Computed values

r2SCAN meta-GGA run on MnNbV [Amm2, orthorhombic] finished: elastic stiffness constant C44 = 75.3 GPa, elastic stiffness constant C55 = 70.1 GPa, elastic stiffness constant C66 = 84.6 GPa
r2SCAN meta-GGA run on GaGe7Zr4 [I-4m2, tetragonal] finished: ε_1 at 633 nm = 7.8, imaginary permittivity ε″ at 633 nm = 27
r2SCAN meta-GGA run on FN3Sr [P21/m, monoclinic] finished: m_h* along a = 1.8 mₑ, m_h* along b = 4.2 mₑ, hole effective mass perpendicular to the ab plane = 40 mₑ
r²SCAN+rVV10 run on FrMnP [P4/nmm] finished: maximum spin moment within an atomic sphere = 3.87 μ_B